Computed values

crystal & case & functional & remark & result \\
\hline
gaseous Rh(NMe2)2 & name: bis(dimethylamido)rhodium & ωB97M-V//ωB97X-D3(BJ) & not checked against measurements; a ground state's spin is unsure; spin-contaminated & adiabatic ionization energy 6.77 eV; AEA 1.06 eV; VDE of the anion 1.14 eV \\
In atom loss on electron ionization of gas-phase In(O$_{2}$CH) (giving rearranged O$_{2}$CH⁺ + 2e⁻) & - & B2GP-PLYP-D3(BJ)//ωB97X-D3(BJ) & not checked against measurements & 0 K thermochemical limit for the reaction 12.02 eV \\
gas-phase dissociation GaH2Me⁺ → GaHMe + H⁺ & - & ωB97M-V//ωB97X-D3(BJ) & not checked against measurements & 0 K dissociation energy 7.55 eV \\
hydroxylated α-Al$_{2}$O$_{3}$(0001) (15.3 bridging OH per nm²) with adsorbed PH$_{3}$ & non-dissociative adsorption, θ = 0.73 nm⁻² & r2SCAN+rVV10 & not checked against measurements & adsorption energy (negative if bound) -0.32 eV \\
RuAl (CsCl prototype), Σ3 (112)[1$\bar{1}$0] symmetric tilt grain boundary, Ti on Ru site & area per solute atom of 0.87 nm² & DFT (r2SCAN) & not checked against measurements; the host has moments that may be an artifact & segregation energy at the most stable site, relative to a substitutional site in bulk RuAl (negative = favorable segregation) -0.82 eV \\
CF$_{3}$C(O)$_{2}$CHC(CF$_{3}$)O* fragmentation step giving CHC(CF$_{3}$)O* + CF$_{3}$C(O)O* on an Rh(211) slab & - & RPBE//rev-vdW-DF2 & not checked against measurements & Δ$_{r}$E for separately adsorbed species -2.10 eV \\
clean Mo(110) & reaction MoCl5 → MoCl4* + Cl* at a full inhibitor layer of tris(dimethylamino)(methyl)silane (bound by SiMe(NMe2)3 → SiC5H15N2* + C2H6N*; 1.3 per nm²), less one molecule per cell,, 1.54 nm² periodic slab, gas held at 10 Pa & transition-state theory on optB88-vdW//r2SCAN+rVV10 & not checked against measurements; an upper limit; its electronic state is in doubt; other bonds change too; with estimated vibrations & log10 of the net rate per site in s⁻¹ at 250 °C, ignoring competing reactions 4.1; log10 of the net rate per site in s⁻¹ at 400 °C, ignoring competing reactions 4.1; log10 of the net rate per site in s⁻¹ at 550 °C, ignoring competing reactions 4.0 \\
zincblende aluminum antimonide & substitutional As impurity at the Sb site ($\mathrm{As_{Sb}}$), electrically neutral, 1x10^20 defects/cc & PBEsol (partly with r2SCAN force constants) + T-matrix and Boltzmann transport & the same calculation in r2SCAN missed its lab check & lattice thermal conductivity at room temperature with defect scattering from the mass difference only 33.7 W m-1 K-1; lattice thermal conductivity κ$_{L}$ at room temperature including only the force-constant perturbation of the defect 36.8 W m-1 K-1 \\